Computed values

TaTi3Si4 (Pmmm), Al substituting for Si (site 1 of 2), 1 in 16 | SCAN | N(E) within ~0.4 eV of E_F 0.525 states/eV per atom
D019 YAl₃, neutral Y vacancy, aluminum-rich, 24 atoms/cell | DFT-r2SCAN | energy of formation 1.67 eV